formula & system & method & remark & core-level F 1s binding-energy shift (relative to F bonded to F in gaseous F2) [eV] \\
\hline
hydroxylated ($\bar{1}$11) surface of monoclinic HfO$_2$ (2.3 terminal OH/nm², 2.3 bridging OH/nm², 2.3 H$_2$O/nm²) & F atom (bonded to Hf of the surface) of reacted F2 (split into 2 × F (on Hf)), at a coverage of 0.76/nm² & HSE06 ΔSCF on r²SCAN+rVV10 geometries & not checked against measurements; other products may be lower & -8.40 \\